- Mg<sub>3</sub>Al [Fm-3m, cubic]: DFT-PBEsol (remark: without LO-TO splitting) maximum zone-center phonon frequency (no LO-TO splitting) 255 1/cm
- Sn<sub>3</sub>HfO<sub>8</sub> [Immm, orthorhombic]: DFT-r2SCAN (remark: without LO-TO splitting) maximum zone-center phonon frequency (no LO-TO splitting) 780 1/cm
- In3NAs2 [P3m1], -2% biaxial strain in the (10-10) plane: DFT-r2SCAN (remark: without LO-TO splitting) maximum zone-center phonon frequency (no LO-TO splitting) 509 1/cm
- Cs2TeCl4Br2 [I4/mmm]: DFT-PBEsol (remark: without LO-TO splitting) maximum zone-center phonon frequency (no LO-TO splitting) 263 1/cm